Simulation summary

Formula & Space group & Method & Result \\
\hline
LuCo2GeSi & I4mm & PBE & D_calc 8.830 g/cm^3; nearest-neighbor distance averaged over all atoms 2.416 Å; lattice parameter a 3.876 Å; c 9.854 Å; average Lu-site bond length (22 nearest neighbors) 3.274 Å \\
Ge2ZrO6 & Immm & PBE & D_calc 5.915 g/cm^3; nearest-neighbor distance averaged over all atoms 1.961 Å; lattice parameter a 3.945 Å; cell parameter along the b axis 4.989 Å; c 9.483 Å; average Ge-site bond length (8 nearest neighbors) 2.145 Å \\
ordered W0.5Mo0.5S3 & P4mm & PBEsol & D_calc 3.391 g/cm^3; nearest-neighbor distance averaged over all atoms 2.206 Å; lattice parameter a 6.295 Å; c 5.834 Å; avg. 1NN shell distance (S site) 2.265 Å \\
GeSc2Te4 & Cmme & PBEsol & D_calc 5.709 g/cm^3; nearest-neighbor distance averaged over all atoms 2.889 Å; lattice parameter a 8.164 Å; cell parameter along the b axis 11.53 Å; c 8.319 Å \\